DFT results

Calculations on the SeF3⁺ + F + 2e⁻ channel in electron ionization of gaseous SeF4 with r2SCAN-D4//ωB97X-D3(BJ) (remark: not checked against measurements) yield a minimum energy thermochemically required for the reaction at 0 K of 12.75 eV.
With optB88-vdW//rev-vdW-DF2, we obtain for Al(C2H5)2(acac) adsorbed on Al/Ir-terminated IrAl(110) (acac: acetylacetonate) (remark: the same calculation in rev-vdW-DF2 missed its lab check; a bond is so stretched that an adsorbate may be little more than its pieces) an adsorption energy E_ads (negative = bound) of -1.87 eV and an energy of formation from Al(s), CH4(g), H2O(g) and H2(g) of 3.98 eV.
Calculations on a C atom (bonded to 2 H, N and C; one of 3 alike) of intact adsorbed Hf(NEtMe)4 on pristine monoclinic ZrO2(-111) (areal coverage of 0.75 per square nanometer) with PBEsol ΔSCF on r2SCAN+rVV10 geometries (remark: not checked against measurements) yield a carbon 1s core-electron binding energy shift (ΔCEBE) from C bonded to 2 H, N and C in gaseous tetrakis(ethylmethylamino)hafnium of -0.44 eV.
With r2SCAN+rVV10, we obtain for a single W adatom supported on a WSe2 monolayer sheet (remark: the adatom is metastable, as it's lower once it enters or rearranges the surface) a d(ad–Se), shortest, most stable site of 2.58 Å, a height above the topmost atom of the clean surface at the most stable adsorption site of 1.69 Å, a q_Bader at the most stable adsorption site of 0.42 e and a size of the adatom's Hirshfeld spin moment at its lowest-energy binding site of 4.33 μB.
With r2SCAN with a full core hole, we obtain for an O atom (neighbours Zn at 1.96 Å (which has 4 O), In at 2.10 Å (6 O), In at 2.11 Å (6 O), Zn at 2.25 Å (5 O)) in a-InGaZnO4 (sample 8, generated by quenching, no defect introduced, smeared by 1 eV, energy axis anchored to the peak position measured for ZnO) (remark: not checked against measurements; a learned potential made the glass) an O K-edge XAS peak cross-section (1st of 4 peaks) of 0.97 Mb, a σ_peak (O K-edge, 2nd of 4 peaks) of 0.71 Mb, an O K-edge absorption cross section at the 3rd of 4 peaks of 0.64 Mb and an oxygen K-edge X-ray absorption cross section at peak 4 of 4 of 0.45 Mb.
Calculations on the band of the bend of OH bonded to two Hf (one mode per cell) at the reacting site after the step OH* + CF3COOH → O2CCF3* + H2O on hydroxylated (-111) surface of monoclinic HfO2 with 2.3 terminal OH/nm² and 2.3 bridging OH/nm² (A_cell = 1.3 nm²) with PBEsol (remark: such values missed their lab check in r2SCAN+rVV10; the product may have lower forms) yield a vibrational frequency in the harmonic approximation of 751 1/cm.
With B2GP-PLYP-D3(BJ)//ωB97X-D3(BJ), we obtain for the gas-phase dissociation Zr(NH2)4 → Zr(NH2)3 + NH2 (remark: not checked against measurements) an energy required to break the bond at T = 0 K of 4.26 eV.
Calculations on the nearest metal to an H on metal at an O vacancy holding two H (charge 0) in a-InZnO (In:Zn = 1:1) with LAK on r2SCAN geometries (remark: such values missed their lab check, which had only other elements; a learned potential made the glass; most sites include a lasting rearrangement of the glass) yield an average magnitude of C_Q = e²qQ/h for ¹¹⁵In over 5 sites where the species is In of 264 MHz, a smallest absolute ¹¹⁵In quadrupole coupling constant C_Q among 5 sites where the atom is In of 101 MHz, a ¹¹⁵In C_Q magnitude (max. of 5 In sites) of 393 MHz and a standard deviation (1σ) of the magnitude of the ¹¹⁵In quadrupolar coupling constant C_Q over 5 In sites of 108 MHz.
Calculations on dissociative electron attachment to gas-phase RuH2 yielding RuH⁻ + H with PBE0-D3(BJ)//ωB97X-D3(BJ) (remark: not checked against measurements) yield a minimum energy thermochemically required for the reaction at 0 K of 1.90 eV.
Calculations on a S-on-O substitution (S(O)) in cubic MgO (space group Fm-3m) (μ_tot(q = +2) = 0 μB, μ_tot(q = +1) = 1 μB) with HISS (remark: a lower electronic state was found; one vibration describes it poorly; such barriers missed their lab check, and real ones can be far lower) yield a classical electron trapping barrier from configuration-coordinate potential energy curves, defect charge +2 before capture of 1.86 eV, a nonradiative electron capture barrier in the Marcus approximation, charge state +2 before capture of 1.12 eV, a classical hole capture barrier at charge +1 from the configuration coordinate diagram of 0.43 eV and a ΔEb for h⁺ capture (Marcus), initial charge state +1 of 0.29 eV.
With r2SCAN+rVV10//rev-vdW-DF2, we obtain for an adlayer of CH3C on N-terminated ε-TaN(10-11) (1.12 nm² cell) (remark: not checked against measurements; the surface itself rearranges) an average formation energy per adsorbate with respect to CH4 and H2 gases, 10.7 adsorbates/nm² of 2.51 eV.
Calculations on hydrogen interstitial defect in a-In-Zn-O, In/Zn = 2/1 (model 2 (168 atoms/cell)) with HSE06 (remark: a learned potential made the glass; not checked against measurements; the RPA puts such levels lower in energy) yield a level depth EC − ε(+1/-1) with each charge at its own most stable site (charge -1 limited to the hydride form) of -1.30 eV and a (+1/-1) charge transition level below the conduction band minimum, between the most stable site of each charge state of -0.89 eV.
With PBE0-D3(BJ), we obtain for the gas-phase reaction SiMe3(iPr) → SiHMe3 + propene a transition-state imaginary wavenumber (magnitude) of 741 1/cm, a r‡(C···H), breaking of 1.645 Å, a r‡(Si···C), breaking of 2.320 Å and a forming Si-H bond length in the transition state of 1.640 Å.
Calculations on the complexation of aqueous [Hf(OH)4(H2O)2] by H3PO4 to form [Hf(HPO4)(OH)2(H2O)3] with loss of H2O (ligand, in any protonation state: phosphate) with ωB97M-V/C-PCM//B3LYP-D4 with no outer waters (remark: not checked against measurements, and ωB97M-V/SMD's mean absolute error on binding constants is 8.1 log units) yield a log Keq at 25 °C of 9.4.
With PBE0-D3(BJ) on r2SCAN+rVV10 geometries, we obtain for the reaction Sc-O + H2O → Sc-OH + H-O of one molecule with one Sc-O bond in Sc2O3 (amorphous) (for one 2.04 Å bond chosen as representative, with 5 O around the Sc under attack and 4 Sc around the leaving O, at 88°, 89° and 134° to the bond) (remark: a learned potential made the glass; the molecule falls apart with no barrier; the attacked bond doesn't fully break) a theoretical Γ-point band gap of the product supercell of 6.31 eV.
With r2SCAN, we obtain for C on Si's site next to Si on C's site in 4H-SiC (space group P63mc) (4H polytype, charge 0, Cs symmetry, local vibrational mode: the highest of 4) (remark: may lie within the host's longitudinal optical band) a harmonic vibrational frequency shift on substituting ³⁰Si for the defect's ²⁸Si of -2.6 1/cm.
With PBE0-D3(BJ)//ωB97X-D3(BJ), we obtain for the gas-phase dissociation InMeF2 → InF2 + CH3 (remark: not checked against measurements) an energy required to break the bond at T = 0 K of 2.62 eV.
With r2SCAN+rVV10, we obtain for bis(ethylcyclopentadienyl)ruthenium adsorbed on a full inhibitor layer of methanesulfonic acid (bound by MeSO3H + OH* → CH3SO3* + H2O; 0.7 per nm²) on methyl-terminated amorphous SiO2 with residual OH (2.8 Si-CH3 and 1.4 OH per nm²), a model of SiOCH (slab cell with a surface area of 1.45 nm²) (remark: one patch of a glass that a learned potential made; the slab may have a lower form) a shortest hydrogen–oxygen distance, from the molecule to the surface of 2.53 Å, a z-position of the precursor Ru relative to the top heavy atom of the undisturbed layer of 1.2 Å and a net charge of the adsorbed molecule by Bader charge analysis of 0.01 e.
Calculations on perovskite SrTiO3:Hf (1 Hf_Ti per 4 f.u.) ((110) film, -2% biaxial strain, space group P1, pseudocubic axes with a ≤ b, single domain, T = 0 K, constant strain) with PBEsol (remark: the same calculation in r2SCAN+rVV10 missed its lab check; for one orientation of the dopants; seems to include a switch that may be irreversible; the cell is polar, so this may be a frozen ferroelectric's response; omits the quantum motion that keeps real SrTiO3 non-polar) yield a through-thickness large-signal dielectric constant κ for a ±1 MV/cm field swing of 216, a polarisation response to a 1 MV/cm field normal to the film, in the less polarisable sense of 5.02 μC cm⁻² and an out-of-plane energy storage density at 1 MV/cm (stiffer polarity) of 2.42 J/cm³.
Calculations on oxygen vacancy in amorphous mixed In–Zn oxide, metal ratio In:Zn = 1:3 (model 4 (153 atoms/cell)) with HISS + transition-state theory with r2SCAN prefactors (remark: a learned potential made the glass; not checked against measurements) yield a defect diffusivity at 100 °C in charge state +2, as log10(D in cm²/s) of -18.2, a defect diffusivity at 200 °C in charge state +2, as log10(D in cm²/s) of -14.8, a defect diffusivity at 300 °C in charge state +2, as log10(D in cm²/s) of -12.6 and a defect diffusivity at 400 °C in charge state +2, as log10(D in cm²/s) of -11.1.
With HSE06 on r2SCAN+rVV10 geometries, we obtain for NaCl-type Al0.75Sc0.25N with Gd substituting 2.08% of the cations (relaxed lattice parameters and positions (zero stress), one Al35Sc12GdN48 SQS, no configurational averaging) (remark: the same calculation in r2SCAN+rVV10 missed its lab check) an E − Ewz of 187.5 meV per formula unit.
With rev-vdW-DF2//r2SCAN+rVV10, we obtain for the reaction MoCl5 → MoCl4* + Cl* at a full inhibitor layer of butanethiol (bound by BuSH + OH* → C4H9S* + H2O; 4.1 per nm²) on amorphous MoO3 with 4.1 OH per nm² (a model of molybdenum's native oxide) (1.46 nm² cell) (remark: not checked against measurements; a product has no bond to the surface, and might desorb; a surface atom is drawn up, over an unknown barrier; includes a rearrangement of the surface; may be too low, as electrons probably enter the slab's coarsely sampled conduction band; one patch of a glass that a learned potential made; other bonds change too) an energy of the adsorbed products relative to the separated reactants of -0.75 eV.
Calculations on the gas-phase reaction AlHMe2 + H2O → AlMe2(OH) + H2 with CCSD(T)//PBE0-D3(BJ) (remark: not checked against measurements) yield a reaction enthalpy at 298 K of -133.2 kJ/mol.
With LC-ωPBE-D3(BJ)/SMD//B3LYP-D4, we obtain for the aqueous cleavage of the Si-N bond of Si(NHSiH3)2F-NHSiH3 (a cluster model of silicon nitride) by NH2O⁻ (3 further explicit waters, etchant at 1 mol/L, associative path) (remark: this method missed its lab check) a Gibbs free energy of the reactant complex relative to the separated reactants at 25 °C of 17.8 kJ/mol, a Gibbs free energy at 25 °C of adduct intermediate Int1 referenced to the infinitely separated reactants of -19.8 kJ/mol, a Gibbs free energy of the second intermediate (adduct) relative to the separated reactants at 25 °C of 28.4 kJ/mol, a Gibbs free energy of TS3 (Si-N bond cleavage) relative to the separated reactants at 25 °C of 44.8 kJ/mol and a free energy of the product complex with respect to the isolated reactants at 25 °C of -47.6 kJ/mol.